DFT results

With rev-vdW-DF2, we obtain for a parallel bilayer of BN midway between Ab Bc and Ab Ca stacking (at +4% biaxial strain, sites lettered from the bottom, anions in capitals) (remark: not checked against measurements; sensitive to the choice of valence shells) an energy relative to Ab Bc stacking of 4.99 meV per unit cell and a vdW gap d_vdW (atomic plane to atomic plane) of 3.330 Å.